## hexagonal CaYPd<sub>4</sub>Ga<sub>2</sub> [No. 187]
r²SCAN results
density of electronic states g(E) within roughly 0.4 eV on either side of the Fermi level: 0.457 states/eV per atom

## B2 CoGa [No. 221], point defect Hg<sub>Ga</sub>, on 1 of 16 sublattice sites
r²SCAN+SOC results
density of electronic states g(E) within roughly 0.4 eV on either side of the Fermi level: 0.556 states/eV per atom

## monoclinic ScZr<sub>5</sub>N<sub>6</sub> [No. 12], (010)-oriented surface, 4.8-Å-thick slab
LDA results
remark: doubtful: it includes the strain energy of another functional's geometry
surface energy σ: 3.4 J m⁻²

## orthorhombic PtPdSi [No. 62], point defect Au<sub>Pd</sub>, on 1 of 8 sublattice sites
HSE06 results
density of electronic states g(E) within roughly 0.4 eV on either side of the Fermi level: 0.109 states/eV per atom

## YbIn<sub>3</sub>, (111)-oriented film, about 8 Å thick, with lead in place of the outermost indium
PBEsol results
⟨d<sub>NN</sub>⟩: 3.210 Å
thickness between the outermost atoms: 5.566 Å
distance from a substituted site to the nearest host atom in the film: 3.223 Å

## CsLiMgS2 [C2/m], Te substituting for S (5-fold site), 1 in 12
r²SCAN results
substitution energy: 1.5 eV

## hexagonal LaAg<sub>3</sub>Al<sub>2</sub> [No. 191], point defect Pb<sub>Al</sub>, on 1 of 12 sublattice sites
r²SCAN-L results
remark: doubtful: it includes the strain energy of another functional's geometry
substitution energy: 0.9 eV

## trigonal Cs<sub>2</sub>Sb<sub>2</sub>Al<sub>2</sub>O<sub>7</sub> [No. 164], (10-11)-oriented surface, 8.7-Å-thick slab
TASK results
ionization potential (IP): 4.3 eV

## monoclinic BaSrCuSi<sub>2</sub>O<sub>7</sub> [No. 4]
MACE-MPA-0 (machine-learned potential) results
bulk modulus: 81 GPa

## bcc W
HLE17 results
density of electronic states g(E) within roughly 0.4 eV on either side of the Fermi level: 0.590 states/eV per atom

## hexagonal LaFI<sub>2</sub> [No. 194]
SevenNet-0+D3(BJ) (machine-learned potential) results
cell volume per atom: 31 Å^3/atom

## tetragonal CaAuZn<sub>3</sub> [No. 107]
HSE03 results
calculated band gap: 0.0 eV

## tetragonal Fe<sub>2</sub>PtNi [No. 139], point defect Ru<sub>Fe</sub>, on 1 of 16 sublattice sites
HSE06 results
remark: doubtful: it includes the strain energy of another functional's geometry
substitution energy: 0.3 eV

## RbTlZn2Sb2 [P-3m1]
MS-B86bl results
remark: doubtful: it includes the strain energy of another functional's geometry
ΔE<sub>f</sub>: -0.2 eV/atom

## monoclinic Si<sub>2</sub>SSe<sub>3</sub> [No. 8], point defect Sb<sub>Si</sub>, dopant: Sb, 25%
HSE06+D3(BJ) results
calculated largest eigenvalue gap in the neighborhood of the Fermi level: 1.118 eV
calculated E<sub>LUMO</sub> − E<sub>HOMO</sub>: 0.689 eV
total spin moment m<sub>s</sub> of the cell: 1 μB
maximum site-projected spin moment: 0.218 μB

## cubic MgPtPdGe [No. 216], point defect Al<sub>Ge</sub>, on 1 of 8 sublattice sites
PBEsol results
density of electronic states g(E) within roughly 0.4 eV on either side of the Fermi level: 0.430 states/eV per atom

## trigonal SrMoF<sub>6</sub> [No. 149], point defect Lu<sub>Sr</sub>, on 1 of 6 sublattice sites
PBEsol results
calculated largest eigenvalue gap in the neighborhood of the Fermi level: 0.919 eV
calculated E<sub>LUMO</sub> − E<sub>HOMO</sub>: 0.000 eV

## trigonal HfTa<sub>2</sub>NbN<sub>4</sub> [No. 156], neutral point defect V<sub>Ta</sub> (site 2 of 2), 32-atom supercell, elemental reference states
vdW-DF-cx results
remark: doubtful: it includes the strain energy of another functional's geometry
formation energy E<sub>f</sub>: 2.7 eV

## tetragonal Sc<sub>3</sub>AuIn<sub>2</sub> [No. 123], point defect Zn<sub>In</sub>, on 1 of 8 sublattice sites
r²SCAN results
density of electronic states g(E) within roughly 0.4 eV on either side of the Fermi level: 0.745 states/eV per atom

## WCrFeAl [F-43m], (110) surface, 6.2 Å film
r²SCAN results
density of electronic states g(E) within roughly 0.2 eV on either side of the Fermi level: 0.542 states/eV per atom
spin polarisation near the Fermi level: 2.39 %
maximum site-projected spin moment: 3.149 μB

## Na5InS4 [P21/m], neutral S interstitial, 40-atom cell, from the pure elements
MACE-MPA-0 (machine-learned potential) results
formation energy E<sub>f</sub>: 0.6 eV

## MgAgAs-type LuPtSb, (110)-oriented surface, 11.4-Å-thick slab
PBEsol results
⟨d<sub>NN</sub>⟩: 2.731 Å
height difference between the highest and lowest nuclei in the film: 9.432 Å
shortest nearest-neighbor distance: 2.639 Å

## tetragonal Sr<sub>2</sub>CrTaO<sub>6</sub> [No. 87]
PBEsol results
remark: not the ground state
maximum site-projected spin moment: 2.383 μB

## orthorhombic Y<sub>2</sub>RhNiAl [No. 44]
PBEsol results
remark: without LO-TO splitting
top zone-centre optical mode: 320 1/cm

## tetragonal V<sub>2</sub>MoO<sub>6</sub> [No. 136], (100)-oriented surface, 7.0-Å-thick slab
HSE06 results
remark: doubtful
maximum site-projected spin moment: 1.739 μB

## monoclinic Y<sub>6</sub>RhZn [No. 12], neutral point defect V<sub>Rh</sub>, supercell of 32 atoms
LDA results
density of electronic states g(E) within roughly 0.4 eV on either side of the Fermi level: 1.344 states/eV per atom

## hexagonal TiPdGe [No. 187], (11-20)-oriented surface, 4.3-Å-thick slab
rMS-RPBEl results
density of electronic states g(E) within roughly 0.2 eV on either side of the Fermi level: 0.966 states/eV per atom

## PtPdAgB [R3m], neutral Pt vacancy, 28-atom cell, from the pure elements
r²SCAN+D3(BJ) results
formation energy E<sub>f</sub>: 1.5 eV

## monoclinic Fe<sub>3</sub>Ir<sub>8</sub> [No. 12]
HSE06 results
calculated band gap: 0.0 eV

## tetragonal Ca<sub>3</sub>Zn<sub>2</sub>Ga [No. 123], (110)-oriented surface, 5.1-Å-thick slab
r²SCAN results
⟨d<sub>NN</sub>⟩: 2.987 Å
height difference between the highest and lowest nuclei in the film: 2.935 Å
shortest nearest-neighbor distance: 2.968 Å

## tetragonal Ti<sub>4</sub>FeRh [No. 123], (101)-oriented surface, 5.7-Å-thick slab
HSE06 results
remark: doubtful: it includes the strain energy of another functional's geometry
surface energy σ: 2.6 J m⁻²

## monoclinic Hg<sub>2</sub>Al<sub>3</sub>GaSe<sub>4</sub> [No. 8]
HSE06 results
calculated band gap: 1.8 eV